When NbVO5 in P4/n is calculated with r2SCAN, the elastic shear modulus is 47 GPa and the elastic modulus is 102 GPa. We ran r2SCAN+rVV10 on Cl1 F2 O3 Y3 in No. 164 and found that its heat of formation is -4.0 eV/atom.